First-principles data

formula; space group; case; theory; result
Sr₂W₆P₉; P-62m, hexagonal; non-spin-polarized; DFT (PBE); "density ρ 8.36 g/cc; cohesive energy Ec 5.52 eV per atom; DOS at the Fermi level 0.32 per eV per atom"
RbHo₃Al₁₀C₁₀; P6₃/mmc, hexagonal; -; DFT (r2SCAN); "density ρ 5.11 g/cc; formation energy ΔEcp relative to the most competing phases 45 meV atom⁻¹"
Sr₂Pt₂H; Pmmn, orthorhombic; -; DFT (r2SCAN); "density ρ 8.04 g/cc; formation energy ΔEcp relative to the most competing phases 196 meV atom⁻¹; cohesive energy Ec 4.11 eV per atom; DOS at the Fermi level 0.30 per eV per atom"
ZrTa4B10; R-3m; -; DFT (r2SCAN); "density ρ 10.66 g/cc; formation energy ΔEcp relative to the most competing phases 28 meV atom⁻¹; cohesive energy Ec 7.41 eV per atom; DOS at the Fermi level 0.18 per eV per atom"
RaPTe3; P21/c; -; r2SCAN+rVV10; "density ρ 5.86 g/cc; formation energy ΔEcp relative to the most competing phases 18 meV atom⁻¹; cohesive energy Ec 3.38 eV per atom"
Ca₃Sn₄Se₇; R-3m, rhombohedral; -; r2SCAN+rVV10; "density ρ 5.07 g/cc; cohesive energy Ec 4.02 eV per atom"
K₂SnO₂; P2₁2₁2₁, orthorhombic; -; DFT (r2SCAN); "density ρ 3.50 g/cc; formation energy ΔEcp relative to the most competing phases -12 meV atom⁻¹; cohesive energy Ec 3.69 eV per atom"
ordered NiSn₀.₂₅Ge₀.₇₅; Pmn2₁, orthorhombic; -; DFT (r2SCAN); "density ρ 8.40 g/cc; cohesive energy Ec 4.42 eV per atom; DOS at the Fermi level 0.292 per eV per atom"